bare amorphous Al$_{2}$O$_{3}$ substrate, surface Al atom (bonded to 4 O, and to F of the adsorbate; 1.1 Å below the adsorbate-free surface's top heavy atom) beside reacted WF6 (split into F5W (on Al and O) and F (on Al)), θ = 0.90 nm⁻² by r2SCAN on r2SCAN+rVV10 geometries (remark: one small patch, and a learned potential made the glass; other products may be lower) → Bader effective charge of aluminum in the ground state 2.50 e, Bader atomic charge q(Al) in the core-hole final state, hole charge counted 2.99 e
AlN, B–S complex (B$_{\mathrm{Al}}$–S$_{\mathrm{N}}$), charge +1, atom: Al with 3 N at 1.85 Å and 1 S at 2.26 Å, 2.3 Å from the defect by r²SCAN → ground-state partial charge on aluminum from Bader analysis 2.38 e, Bader charge difference Δq of Al (defective minus pristine crystal) -0.02 e